DFT results

Task: estimate the r2SCAN+rVV10 result for tetragonal Sn2Te3 (tin telluride) (P4/nmm).
Answer: bulk modulus 46 GPa

Task: estimate the Boltzmann equation in the hybrid HSE06 result for orthorhombic chromium vanadate (Cmcm) (temperature: 300).
Answer: mean width of the phonons, as a share of their frequency, at 300 K by the Boltzmann equation in HSE06 0.66 % and share of the lattice thermal conductivity that is tunnelling between modes at 300 K by the Boltzmann equation in HSE06 0.85 %

Task: estimate the perturbation theory (r2SCAN) result for calcite-type indium borate (R-3c).
Answer: electronic permittivity, as AMSET was given it 3.4

Task: estimate the DFT (r2SCAN) result for trigonal MnCo3Ge2 (manganese cobalt germanide) (P-3m1).
Answer: density 8.91 g/cm³, energy above competing phases 30 meV/atom, cohesive energy 4.38 eV/atom and states at Fermi level 0.28 per eV per atom

Q: What does r2SCANh give for hexagonal Zn2Ti3O8 (zinc titanium oxide) (P6_3mc)?
A: The electronic permittivity is 4.86, the lowest optical vibration at Γ is -64 cm⁻¹ and the highest vibration at Γ, with the longitudinal shift is 761 cm⁻¹.

Q: What does DFT (r2SCAN) give for orthorhombic ordered Hf0.125Zr0.875 (Immm)?
A: The shear modulus is 47 GPa and the Young's modulus is 121 GPa.

Q: What does hybrid DFT (HSE06) give for trigonal In2Ga4O9 (indium gallium oxide) (P-3c1)?
A: The calculated band gap is 3.7 eV.

Task: estimate the DFT (r2SCAN) result for Y4SbSe3 (I4/mmm).
Answer: width of the clear window above the lowest plasmon 0.00 eV, width of the hyperbolic range of photon energy 0.00 eV, chroma C* 20, lightness L* 44, redness a* 17 and yellowness b* -11

Task: estimate the DFT (r2SCAN) result for Zr4Ta2C5 (C2/m).
Answer: shear modulus 157 GPa and Young's modulus 381 GPa

Task: estimate the DFT (r2SCAN) result for Sc3PS2 (Immm).
Answer: phonon-limited resistivity at 300 K along the best direction in r2SCAN, with any correction for spin-orbit coupling 16.02 μΩ cm

Task: estimate the r2SCAN+rVV10 result for cubic In4BiSb3 (indium bismuth antimonide) (P-43m).
Answer: density 6.05 g/cm³, energy above competing phases 2 meV/atom, cohesive energy 2.85 eV/atom and states at Fermi level 0.00 per eV per atom

Q: What does PBE0 give for orthorhombic perovskite scandium aluminate?
A: The calculated band gap is 7.4 eV.

Q: What does perturbation theory (r2SCAN) give for rhombohedral CdMgTeSe (R3m)?
A: The electronic permittivity, as AMSET was given it is 5.7.

Q: What does DFT (r2SCAN) give for rhombohedral HfTaC2 (hafnium tantalum carbide) (R-3m)?
A: The density is 13.55 g/cm³, the energy above competing phases is 19 meV/atom, the cohesive energy is 8.30 eV/atom and the states at Fermi level is 0.20 per eV per atom.
Experimentally, Ta0.5Hf0.5C (alloy, rock salt, Fm-3m) has a density of 13.6 g/cm³ (X-ray diffraction).

Q: What does a fit to the RPA's screening (on r2SCAN's bands) give for trigonal Ga2Mg2Te2S3 (P-3m1)?
A: The inverse range of the screening is 1.20 Å⁻¹.

Q: What does r2SCAN with the coupling to phonons give for cubic Tb-Pd-Cu compound TbPdCu4 (F-43m)?
A: The Sommerfeld coefficient γ in r2SCAN, with any correction for spin-orbit coupling is 13.15 mJ/(mol K²).

Task: estimate the r2SCAN+rVV10 result for tetragonal Mn-Al compound MnAl3 (I4/mmm).
Answer: volume 14 Å³/atom

Task: estimate the MPB, on r2SCAN+rVV10 with the gap of HSE06 result for orthorhombic MgGaH5 (magnesium gallium hydride) (Pnma).
Answer: least pitch of two waveguides at 1310 nm 2871 nm

Q: What does DFT (r2SCAN) give for cubic In5Se8 (indium selenide) (F-43m)?
A: The density is 5.65 g/cm³, the energy above competing phases is 74 meV/atom, the cohesive energy is 3.07 eV/atom and the states at Fermi level is 0.74 per eV per atom.

Task: estimate the phonons alone in r2SCAN, at 300 K result for monoclinic Ta4Nb2C5 (tantalum niobium carbide) (C2/m).
Answer: mean free path of electrons at 300 K in r2SCAN 5.7 nm

Q: What does r2SCAN with the coupling to phonons give for cubic Pt-In compound Pt3In7 (Im-3m)?
A: The Sommerfeld coefficient γ in r2SCAN is 6.29 mJ/(mol K²).

Q: What does a fit to the RPA's screening (on r2SCAN's bands) give for trigonal AlZnON (P3m1)?
A: The inverse range of the screening is 1.41 Å⁻¹.

Q: What does r2SCAN+rVV10 give for orthorhombic MgAlH5 (magnesium aluminum hydride) (C222_1)?
A: The volume is 9 Å³/atom.

Task: estimate the hybrid DFT (HSE06) result for monoclinic HfVO4 (hafnium vanadium oxide) (P2/c) (temperature: 300).
Answer: share of the heat-carrying phonons' scattering that is by four-phonon collisions at 300 K by the Boltzmann equation in HSE06 3.4 % and free path beyond which half of the heat is carried at 300 K by the Boltzmann equation in HSE06 41.2 nm